Simulation summary

Within PET-OMAD-S (machine-learned potential), ScPdAu4 (space group C2/m) is found to have an incompressibility of 157 GPa. RuCu2Al2 (space group P3m1) was studied in DFT (PBEsol), where its incompressibility equals 138 GPa. Within DFT (PBEsol), B5PAs3Sb (space group R3m) is found to have an incompressibility of 135 GPa. Within DFT (PBEsol), Ti2Ru3PtAl2 (space group P4/mmm) is found to have an incompressibility of 225 GPa. Within DFT (PBEsol), Ag3VSSe3 (space group R3m) is found to have an incompressibility of 27 GPa. Within DFT (PBEsol), MgCd3S2Te2 (space group Amm2) is found to have an incompressibility of 48 GPa. Ta2GaC (space group R3m) was studied in PET-OMat-S (machine-learned potential), where its incompressibility equals 191 GPa. LuRhAu2 (space group P4/mmm) was studied in HISS, where its incompressibility equals 151 GPa. Ga2Al3P5 (space group C2) was studied in DFT (PBEsol), where its incompressibility equals 86 GPa. Within PET-MAD-S 1.6+D3(BJ) (machine-learned potential), HfPtSi (space group F-43m) is found to have an incompressibility of 177 GPa. Measurements on CaMoO4 (I41/a) find a bulk modulus of 80.17 GPa (tetragonal, single crystal, 298 K, Hill average of single-crystal constants, adiabatic, ultrasonic pulse). Within PET-OMAD-S (machine-learned potential), scheelite-type CaMoO4 (space group I41/a) is found to have an incompressibility of 81 GPa. Within rigid-ion Morse (force field), MgSi2O5 (space group Cmcm) (remark: doubtful: it relaxed to a cell whose proportions differ from the given one's by over 8%) is found to have an incompressibility of 151 GPa.